Simulation summary

## Au1 Rb1 S2 Zn1 [Cccm, no. 66]
r2SCAN results
net magnetic moment: 0.00 μB/atom

## FeB-type YCu [Pnma, no. 62]
r2SCAN results
net magnetic moment: 0.00 μB/atom

## Cd2 Mg1 S1 Se2 [Cmc2$_1$, no. 36]
r2SCAN results
net magnetic moment: 0.00 μB/atom

## Au2 Cu1 La2 [C2/m, no. 12]
r2SCAN results
net magnetic moment: 0.00 μB/atom

## potassium fluorotrioxochromate(VI) [P1, no. 1]
r2SCAN results
net magnetic moment: 0.00 μB/atom

## SrPtZn3Ge [P-6m2]
r2SCAN results
net magnetic moment: 0.00 μB/atom

## La3In5O12 [Ia-3d]
r2SCAN0 results
net magnetic moment: 0.00 μB/atom

## hexagonal delafossite copper scandium oxide
r2SCANh results
net magnetic moment: 0.00 μB/atom

## MgAg3In3 [R-3]
r2SCAN results
net magnetic moment: 0.00 μB/atom

## NiIrP [F-43m]
r2SCAN results
net magnetic moment: 0.00 μB/atom

## Cu2 K1 Se2 [I4/mmm, no. 139]
r2SCAN+rVV10 results
net magnetic moment: 0.00 μB/atom

## Pt1 Rb2 S2 [Immm, no. 71]
r2SCAN+rVV10 results
net magnetic moment: 0.00 μB/atom